Simulation summary

Calculations on the band of the torsion of OH bonded to Si (mixed with the motion of the slab's own bonds; skeletal bend at Si bonded to four O; one mode per cell) at the reacting site before the step O-H* + (O)2Hf(NEtMe)2* → (O)3Hf(NEtMe)* + HNEtMe (earlier: Hf(NEtMe)4 binds at O-H and loses NEtMe as HNEtMe, then the grafted group loses NEtMe as HNEtMe to another O-H) on amorphous SiO2 surface model (OH coverage = 4.1 nm⁻²) (1.5 nm² cell) with r²SCAN+rVV10 (remark: such values missed their lab check in r2SCAN+rVV10; one small patch, and a learned potential made the glass; less sure, as it couples to atoms that were held) yield a harmonic frequency of 764 cm-1.